With DFT-LDA, we obtain for S2Se2VZr (Pm) a DOS near EF (about ±0.2 eV) of 0.616 states/eV per atom, a spin polarisation near the Fermi level of 43.74 % and a largest single-site spin moment (m_max) of 0.752 μB. Calculations on AlIn3N2As2 (Pm) with GGA-PBEsol yield a DOS near EF (about ±0.2 eV) of 0.123 states/eV per atom. Calculations on CTiW (R3m) with vdW-DF yield a DOS near EF (about ±0.2 eV) of 0.712 states/eV per atom and an average band velocity magnitude at EF of 2.575 10⁵ m/s. With GGA-PBEsol, we obtain for Co2NiPt (P3m1) (-2.4% uniaxial deformation along [1-100]) a DOS near EF (about ±0.2 eV) of 0.875 states/eV per atom, an average band velocity magnitude at EF of 3.582 10⁵ m/s, a spin polarisation near the Fermi level of -59.69 %, a largest single-site spin moment (m_max) of 1.740 μB, a total energy per atom referenced to zero strain of 7.384 meV atom⁻¹ and a uniaxial stress (+ tensile, − compressive) of -8.302 GPa.